Computed values

- melt-quenched amorphous InGaZnO4 (quench rate 270 K/ps), Ga atom (bonded to 4 O at 1.82 to 1.86 Å), pristine, quenched model 5: r2SCAN with semicore states (remark: such values missed their lab check; a learned potential made the glass) ⁷¹Ga C_Q 17.1 MHz